Calculated properties

Formula  Symmetry  Theory  Density of states at the Fermi energy [per eV per atom]
Pu3Au4Zn2  C2/m  DFT (r2SCAN)  0.67
Hf3NbRu4  Pmmm  DFT (r2SCAN)  0.47
ScFe6In6  Immm  DFT (r2SCAN)  0.59
Sr2Cu3AgGa4  P-4m2  DFT (r2SCAN)  0.46
CaLaNi6Pt2B2  P6/mmm  DFT (r2SCAN)  0.36
Nb2Ru5ZnB2  P4/mbm  DFT (r2SCAN)  0.49
Zr3CoIn  C2/m  DFT (r2SCAN)  0.72
Sr2NiPt4Ge3  P-4m2  DFT (r2SCAN)  0.52